Simulation summary

Formula	Case	Method	Remark	Mean static permittivity	Static permittivity along a	Static permittivity along b	Static permittivity along c
perovskite SrHfO3 with 1 Sr replaced by Zn in a supercell of 8 formula units	unstressed, Pm symmetry, axes ordered a ≤ b ≤ c (pseudocubic), single domain, 0 K, fixed strain	DFT-PBEsol	the same calculation in r2SCAN+rVV10 missed its lab check	26.8	26.8	26.9	26.7